## Zr in place of Hf at the 180° domain wall on (110) in polar orthorhombic (Pca21) Hf0.5Zr0.5O2, with the tetragonal pattern reversed and the polar layers in register, cations ordered in planes that alternate along c, charge 0, defect at (0.5, 0.5, 0) of the non-polar parent's cell, one defect per 74 Å² of wall
r²SCAN+rVV10 results
smallest Zr bond length, most stable domain-wall configuration: 2.03 Å
net Bader charge of Zr at its preferred position at the wall: 2.68 e
distance from Zr to its nearest bonded neighbour in the preferred domain: 2.04 Å
Bader charge on Zr in the energetically favored domain: 2.69 e